Simulation summary

According to DFT (r2SCAN), an O atom (bonded to 1 In and 3 Zn at 1.96 to 2.13 Å) in In-Zn-O in the amorphous phase (In:Zn at. ratio 1:2) (defect-free, quenched sample 6) (remark: such values missed their lab check; a learned potential made the glass) has a ¹⁷O quadrupolar coupling constant C_Q of 3.52 MHz and a quadrupolar asymmetry parameter ηQ of 0.07.